{"formula": "In2Ga3As2Sb3", "sg": "Imm2, #44", "xc": "AK13", "hole mass (harmonic mean over directions) [m_e]": 0.074}
{"formula": "CdGe2O2Br2", "sg": "C2/m, #12", "xc": "rVV10", "hole mass (harmonic mean over directions) [m_e]": 1.311, "highest zone-centre vibration of the computed cell [cm⁻¹]": 474.2}
{"formula": "La2Y2TeSe3At4", "sg": "Cm, #8", "xc": "HSE06+D3(BJ)", "hole mass (harmonic mean over directions) [m_e]": 0.457, "energy of mixing from La4TeSe3At4 and Y4TeSe3At4 in the Cm structure [meV/atom]": 10.23}
{"formula": "MoW3O12 (molybdenum tungsten oxide)", "sg": "Pm, #6", "xc": "MVS", "remark": "doubtful", "hole mass (harmonic mean over directions) [m_e]": 1.516}
{"formula": "HfZr3O8 (hafnium zirconium oxide)", "sg": "P1, #1", "xc": "DFT (PBEsol)", "remark": "doubtful", "hole mass (harmonic mean over directions) [m_e]": 2.763}
{"formula": "MgZn2CdTe4 (magnesium zinc cadmium telluride)", "sg": "Pm, #6", "xc": "WC", "hole mass (harmonic mean over directions) [m_e]": 0.225, "highest zone-centre vibration of the computed cell [cm⁻¹]": 269.4, "energy of mixing from MgZn3Te4 and MgCd3Te4 in the Amm2 structure [meV/atom]": 7.438}
{"formula": "AlInV2O8 (aluminum indium vanadium oxide)", "sg": "C2/m, #12", "xc": "AM05", "hole mass (harmonic mean over directions) [m_e]": 1.957, "energy of mixing from InVO4 and AlVO4 in the Cmcm structure [meV/atom]": -5.124}
{"formula": "BeZn3S3Te", "sg": "P3m1", "xc": "DFT (PBEsol)", "hole mass (harmonic mean over directions) [m_e]": 0.277, "shear modulus (Hill average) [GPa]": 31.87, "Young's modulus (Hill average) [GPa]": 83.08, "elastic constant C11 [GPa]": 111.6, "elastic constant C12 [GPa]": 49.28}
{"formula": "Ba3Sr3Te2Se4", "sg": "C2, #5", "xc": "DFT (PBEsol)", "hole mass (harmonic mean over directions) [m_e]": 0.415, "shear modulus (Hill average) [GPa]": 22.88, "Young's modulus (Hill average) [GPa]": 57.35, "Poisson's ratio (Hill average)": 0.254, "longitudinal speed of sound in a polycrystal [km/s]": 3.735}
{"formula": "RbYSnBr6 (rubidium yttrium tin bromide)", "sg": "P312, #149", "xc": "r2SCAN meta-GGA", "remark": "doubtful", "hole mass (harmonic mean over directions) [m_e]": 4.476}
{"formula": "CdZn7S7Se", "sg": "P3m1, #156", "xc": "DFT (PBEsol)", "hole mass (harmonic mean over directions) [m_e]": 0.432, "shear modulus (Hill average) [GPa]": 30.38, "Young's modulus (Hill average) [GPa]": 80.10, "elastic constant C11 [GPa]": 115.9, "elastic constant C12 [GPa]": 55.77}
{"formula": "CsRhS2 (cesium rhodium sulfide)", "sg": "R-3m, #166", "xc": "BLYP", "hole mass (harmonic mean over directions) [m_e]": 1.058}
{"formula": "Y2Sc2GaN5 (yttrium scandium gallium nitride)", "sg": "Immm, #71", "xc": "HLE16", "hole mass (harmonic mean over directions) [m_e]": 0.440}
{"formula": "Ag2InAlSeS3", "sg": "P1, #1", "xc": "DFT (PBEsol)", "hole mass (harmonic mean over directions) [m_e]": 0.413, "shear modulus (Hill average) [GPa]": 17.64, "Young's modulus (Hill average) [GPa]": 48.51, "Poisson's ratio (Hill average)": 0.375, "longitudinal speed of sound in a polycrystal [km/s]": 4.280}
{"formula": "KHg2InSe4", "sg": "I222", "xc": "r2SCAN meta-GGA", "hole mass (harmonic mean over directions) [m_e]": 1.318}
{"formula": "Na2AlGaS4", "sg": "I-4", "xc": "DFT-LDA", "hole mass (harmonic mean over directions) [m_e]": 0.656, "shear modulus (Hill average) [GPa]": 9.76, "Young's modulus (Hill average) [GPa]": 27.02, "elastic constant C11 [GPa]": 88.60, "elastic constant C12 [GPa]": 34.35}